{"compound": "Sc₂Se₂Te", "system": "atomically thin sheet, +1.2% biaxial strain in its plane", "method": "PBE+SOC", "hole effective mass mh* harmonically averaged over directions [m_e]": 0.167, "E_strain [meV atom⁻¹]": 2.339, "average in-plane stress (tensile positive) [N/m]": 1.107}
{"compound": "tetragonal HfTiO₄", "space_group": "I4̄m2", "method": "r2SCAN", "hole effective mass mh* harmonically averaged over directions [m_e]": 2.501}
{"compound": "h-BN", "system": "-2.4% uniaxial strain along [1-100], other dimensions held", "method": "LDA", "remark": "doubtful", "hole effective mass mh* harmonically averaged over directions [m_e]": 0.929}
{"compound": "tetragonal Pb₂ZrTiO₆", "space_group": "P4mm", "method": "r2SCAN", "hole effective mass mh* harmonically averaged over directions [m_e]": 0.539}
{"compound": "GeSi5N8", "space_group": "Pm", "system": "+2.4% biaxial strain in the (010) plane, other dimensions held", "method": "PBEsol", "remark": "doubtful", "hole effective mass mh* harmonically averaged over directions [m_e]": 1.297, "E_strain [meV atom⁻¹]": 20.17}
{"compound": "orthorhombic CaSrTi₂O₆", "space_group": "Amm2", "method": "PBE", "hole effective mass mh* harmonically averaged over directions [m_e]": 1.256}
{"compound": "tetragonal GaBP₂", "space_group": "P4̄m2", "method": "AM05", "hole effective mass mh* harmonically averaged over directions [m_e]": 0.236}
{"compound": "tetragonal LuAgS₂", "space_group": "I4₁/amd", "system": "+0.8% biaxial strain in the (100) plane", "method": "r2SCAN", "hole effective mass mh* harmonically averaged over directions [m_e]": 0.550, "E_strain [meV atom⁻¹]": 0.769, "average of the two in-plane principal stresses (tension taken as positive) [GPa]": 0.759}
{"compound": "hexagonal WMoSe₂Te₂", "space_group": "P6̄m2", "system": "-0.5% biaxial strain in the (0001) plane", "method": "LDA", "remark": "doubtful", "hole effective mass mh* harmonically averaged over directions [m_e]": 0.845}
{"compound": "tetragonal AlNbO₄", "space_group": "P4̄m2", "system": "at 2 GPa", "method": "mBJ", "remark": "doubtful", "hole effective mass mh* harmonically averaged over directions [m_e]": 1.212}
{"compound": "trigonal InAlN₂", "space_group": "P3m1", "system": "-1.5% uniaxial strain along [0001]", "method": "r2SCAN", "hole effective mass mh* harmonically averaged over directions [m_e]": 0.558}
{"compound": "orthorhombic Pb₂BiTaO₆", "space_group": "Pmm2", "method": "rVV10", "hole effective mass mh* harmonically averaged over directions [m_e]": 1.407}
{"compound": "monoclinic InAlSb₂", "space_group": "Cm", "system": "-0.75% biaxial strain in the (010) plane", "method": "optB88-vdW", "hole effective mass mh* harmonically averaged over directions [m_e]": 0.120}
{"compound": "cubic KLaTi₂O₆", "space_group": "Fm3̄m", "method": "PBEsol", "remark": "doubtful", "hole effective mass mh* harmonically averaged over directions [m_e]": 1.209}
{"compound": "SnBiInTe₄", "system": "atomically thin sheet, +1.5% biaxial strain in its plane", "method": "PBE", "hole effective mass mh* harmonically averaged over directions [m_e]": 0.247, "E_strain [meV atom⁻¹]": 2.545, "average in-plane stress (tensile positive) [N/m]": 1.278}
{"compound": "monoclinic SnGe₄Si₇", "space_group": "Cm", "system": "+0.75% uniaxial strain along [010]", "method": "mBJ", "hole effective mass mh* harmonically averaged over directions [m_e]": 0.204}